DFT results

R3m InGaZnO4 with 25% of the Zn atoms replaced by Lu (3.1×10²¹ cm⁻³) (periodically doped crystal, Ga and Zn segregated by layer, neutral dopants, cell held at the pristine r2SCAN size and shape, no spin-orbit interaction) was studied in r2SCAN meta-GGA (remark: not checked against measurements), where its number of free electrons per dopant atom equals 1. Within r2SCAN meta-GGA, germanium (space group Fd-3m) substitutionally doped with phosphorus to 8.1×10²⁰ atoms/cm³ (1.85 atomic percent) (non-SOC calculation, ordered array of neutral impurities, host at its undoped r2SCAN lattice constants, conduction band edge defined at L) (remark: not checked against measurements) is found to have a number of free electrons per dopant atom of 1. Within TASK on r2SCAN geometries, tetragonal SnO2 (P42/mnm) doped with 5.7×10²⁰ cm⁻³ Ta (2.08% of the Sn sites) (periodic dopants in charge state q = 0, undoped lattice parameters from r2SCAN, w/o SOC) (remark: not checked against measurements) is found to have a number of free electrons per dopant atom of 1. ZnO (P63mc) at a doping level of 2.6×10²¹ cm⁻³ (6.25% substitution of Zn by Si) (periodic dopants in charge state q = 0, undoped lattice parameters from r2SCAN, w/o SOC) was studied in HSE06 on r2SCAN geometries (remark: not checked against measurements), where its number of free electrons per dopant atom equals 2 and its theoretical undoped host band gap equals 2.514 eV. Within TASK on r2SCAN geometries, In2O3 (Ia-3) with F on 4.17% of the O sites (1.9×10²¹ cm⁻³) (periodic array of neutral dopants, at the undoped r2SCAN lattice, no spin-orbit coupling) (remark: not checked against measurements) is found to have a number of free electrons per dopant atom of 1. Si3Ge (P-4m2) with As on 2.08% of the Si sites (7.5×10²⁰ cm⁻³) (ordered alloy, periodic array of neutral dopants, site beside 2 Si and 2 Ge, at the undoped r2SCAN lattice, site symmetry mm2, no spin-orbit coupling) was studied in LAK on r2SCAN geometries (remark: not checked against measurements; another form is close in energy, and other methods may prefer it), where its number of free electrons per dopant atom equals 1. SiGe (space group F-43m) doped with 8.7×10²⁰ cm⁻³ Sb occupying 3.7% of the Si sublattice (ordered alloy phase, periodic dopants in the neutral charge state, undoped r2SCAN lattice vectors, spin-orbit effects omitted) was studied in HSE06 on r2SCAN geometries (remark: not checked against measurements), where its number of free electrons per dopant atom equals 1 and its theoretical undoped host band gap equals 1.100 eV. Within HSE06 on r2SCAN geometries, antimony-doped 3C-SiC (F-43m) with [Sb_C] = 7.6×10²⁰ cm⁻³ (1.56% of that sublattice) (periodic dopants in charge state q = 0, undoped lattice parameters from r2SCAN, w/o SOC) (remark: not checked against measurements) is found to have a number of free electrons per dopant atom of 1 and a theoretical undoped host band gap of 2.223 eV. Within TASK on r2SCAN geometries, F-substituted R3m InGaZnO4 (O-site fraction 1.56%, dopant density 7.7×10²⁰ cm⁻³) (crystal with Ga and Zn in separate layers, periodic array of neutral dopants, site beside 1 Ga and 3 Zn, at the undoped r2SCAN lattice, site symmetry 3m, no spin-orbit coupling) (remark: not checked against measurements; another form is close in energy, and other methods may prefer it) is found to have a number of free electrons per dopant atom of 1. InAs (F-43m) with Ge on 3.12% of the In sites (5.6×10²⁰ cm⁻³) (periodic array of neutral dopants, at the undoped r2SCAN+rVV10 lattice, no spin-orbit coupling) was studied in LAK on r2SCAN geometries (remark: not checked against measurements), where its number of free electrons per dopant atom equals 1. nitrogen-doped 3C-SiC (F-43m) with [N_C] = 4.5×10²⁰ cm⁻³ (0.926% of that sublattice) (periodic dopants in charge state q = 0, undoped lattice parameters from r2SCAN, w/o SOC) was studied in r2SCAN meta-GGA (remark: not checked against measurements), where its number of free electrons per dopant atom equals 1. Within HSE06 on r2SCAN geometries, SnO2 (P42/mnm) with Br on 2.08% of the O sites (1.1×10²¹ cm⁻³) (periodic array of neutral dopants, at the undoped r2SCAN lattice, site symmetry m, no spin-orbit coupling) (remark: not checked against measurements; another form is close in energy, and other methods may prefer it) is found to have a number of free electrons per dopant atom of 1. Within LAK on r2SCAN geometries, germanium (space group Fd-3m) substitutionally doped with phosphorus to 2.0×10²⁰ atoms/cm³ (0.463 atomic percent) (non-SOC calculation, ordered array of neutral impurities, host at its undoped r2SCAN lattice constants, conduction band edge defined at L) (remark: not checked against measurements) is found to have a number of free electrons per dopant atom of 1. GaAs (F-43m) with Sn on 1.56% of the Ga sites (3.4×10²⁰ cm⁻³) (periodic array of neutral dopants, at the undoped r2SCAN lattice, no spin-orbit coupling) was studied in TASK on r2SCAN geometries (remark: not checked against measurements), where its number of free electrons per dopant atom equals 1. bulk GaAs (F-43m) in which Sn substitutes for 6.25% of the Ga (N_Sn = 1.4×10²¹ cm⁻³) (periodic dopants in charge state q = 0, undoped lattice parameters from r2SCAN, w/o SOC) was studied in HSE06 on r2SCAN geometries (remark: not checked against measurements), where its number of free electrons per dopant atom equals 1 and its theoretical undoped host band gap equals 1.300 eV. Within LAK on r2SCAN geometries, Sn-substituted R3m InGaZnO4 (In-site fraction 4%, dopant density 4.9×10²⁰ cm⁻³) (periodically doped crystal, Ga and Zn segregated by layer, neutral dopants, cell held at the pristine r2SCAN size and shape, no spin-orbit interaction) (remark: not checked against measurements) is found to have a number of free electrons per dopant atom of 1. 3C-SiC (F-43m) with P on 6.25% of the Si sites (3.0×10²¹ cm⁻³) (periodic array of neutral dopants, at the undoped r2SCAN lattice, no spin-orbit coupling) was studied in LAK on r2SCAN geometries (remark: not checked against measurements), where its number of free electrons per dopant atom equals 1. Within LAK on r2SCAN+rVV10 geometries, Re-doped 2H-MoS2 (P63/mmc, 12.5% of Mo sites substituted, 2.3×10²¹ cm⁻³) (layered bulk, periodic dopants (q = 0), undoped r2SCAN+rVV10 cell, w/o SOC) (remark: not checked against measurements) is found to have a number of free electrons per dopant atom of 1. Within HSE06 on r2SCAN geometries, R3m InGaZnO4 with 11.1% of the In atoms replaced by Nb (1.4×10²¹ cm⁻³) (non-SOC calculation, crystal with distinct Ga and Zn layers, ordered array of charge-neutral dopants, local symmetry C_s, undoped lattice constants from r2SCAN) (remark: not checked against measurements; another form is close in energy, and other methods may prefer it; one dopant per cell can't show mixed charge states) is found to have a number of free electrons per dopant atom of 1. Within TASK on r2SCAN geometries, germanium (space group Fd-3m) with a substitutional antimony concentration of 1.4×10²¹ atoms/cm³ (3.12 at.%) (non-SOC calculation, ordered array of neutral impurities, host at its undoped r2SCAN lattice constants, conduction band edge defined at L) (remark: not checked against measurements) is found to have a number of free electrons per dopant atom of 1. SiGe (F-43m) with Sb on 0.926% of the Si sites (2.2×10²⁰ cm⁻³) (ordered alloy, periodic array of neutral dopants, at the undoped r2SCAN lattice, no spin-orbit coupling) was studied in LAK on r2SCAN geometries (remark: not checked against measurements), where its number of free electrons per dopant atom equals 1. β-Ga2O3:Si (C2/m) with [Si] = 3.2×10²¹ cm⁻³ (8.33% of the Ga sites) (periodically repeated neutral dopants, site with 4 O neighbors, r2SCAN lattice constants of the pristine host, no SOC) was studied in LAK on r2SCAN geometries (remark: not checked against measurements), where its number of free electrons per dopant atom equals 1. zinc-blende SiC (3C, F-43m) with 3.7% Sb substitution on the C sublattice (1.8×10²¹ dopants/cm³) (periodic dopants in charge state q = 0, undoped lattice parameters from r2SCAN, w/o SOC) was studied in TASK on r2SCAN geometries (remark: not checked against measurements), where its number of free electrons per dopant atom equals 1. InGaZnO4 (R3m) with Si on 25% of the In sites (3.1×10²¹ cm⁻³) (crystal with Ga and Zn in separate layers, periodic array of neutral dopants, at the undoped r2SCAN lattice, no spin-orbit coupling) was studied in HSE06 on r2SCAN geometries (remark: not checked against measurements), where its number of free electrons per dopant atom equals 1 and its theoretical undoped host band gap equals 2.996 eV. InGaZnO4 (R3m) with Nb on 25% of the Ga sites (3.1×10²¹ cm⁻³) (crystal with Ga and Zn in separate layers, periodic array of neutral dopants, at the undoped r2SCAN lattice, site symmetry m, no spin-orbit coupling) was studied in HSE06 on r2SCAN geometries (remark: not checked against measurements; another form is close in energy, and other methods may prefer it; one dopant per cell can't show mixed charge states), where its number of free electrons per dopant atom equals 1. Within TASK on r2SCAN geometries, silicon (space group Fd-3m) substitutionally doped with arsenic to 9.2×10²⁰ atoms/cm³ (1.85 atomic percent) (periodic dopants in charge state q = 0, undoped lattice parameters from r2SCAN, w/o SOC) (remark: not checked against measurements) is found to have a number of free electrons per dopant atom of 1. bulk InAs (F-43m) in which Ge substitutes for 6.25% of the In (N_Ge = 1.1×10²¹ cm⁻³) (neutral dopants in a periodic supercell, lattice constants fixed at the undoped r2SCAN+rVV10 values, without SOC) was studied in LAK on r2SCAN geometries (remark: not checked against measurements), where its number of free electrons per dopant atom equals 1. β-phase Ga2O3 (C2/m) doped on Ga sites to Ti/(Ti + Ga) = 2.5 at.% (9.5×10²⁰ Ti atoms/cm³) (periodically repeated neutral dopants, site with 6 O neighbors, r2SCAN lattice constants of the pristine host, no SOC) was studied in r2SCAN meta-GGA (remark: not checked against measurements; one dopant per cell can't show mixed charge states; dopant states pin the Fermi level, so the carrier count is an estimate), where its number of free electrons per dopant atom equals 0.14. Within HSE06 on r2SCAN geometries, zirconium-doped In2O3 (Ia-3) containing 9.5×10²⁰ cm⁻³ of substitutional Zr_In (3.12% of that sublattice) (ordered array of neutral impurities, 6 nearest-neighbor O, pure host's r2SCAN lattice, local symmetry 2, spin-orbit coupling neglected) (remark: not checked against measurements; another form is close in energy, and other methods may prefer it) is found to have a number of free electrons per dopant atom of 1. silicon (space group Fd-3m) substitutionally doped with antimony to 9.2×10²⁰ atoms/cm³ (1.85 atomic percent) (periodic dopants in charge state q = 0, undoped lattice parameters from r2SCAN, w/o SOC) was studied in r2SCAN meta-GGA (remark: not checked against measurements), where its number of free electrons per dopant atom equals 1. Within r2SCAN meta-GGA, SiGe (space group F-43m) doped with 8.7×10²⁰ cm⁻³ P occupying 3.7% of the Ge sublattice (ordered alloy phase, periodic dopants in the neutral charge state, undoped r2SCAN lattice vectors, spin-orbit effects omitted) (remark: not checked against measurements) is found to have a number of free electrons per dopant atom of 1. Ti-substituted R3m InGaZnO4 (Ga-site fraction 6.25%, dopant density 7.7×10²⁰ cm⁻³) (periodically doped crystal, Ga and Zn segregated by layer, neutral dopants, cell held at the pristine r2SCAN size and shape, no spin-orbit interaction) was studied in r2SCAN meta-GGA (remark: not checked against measurements; one dopant per cell can't show mixed charge states), where its number of free electrons per dopant atom equals 1.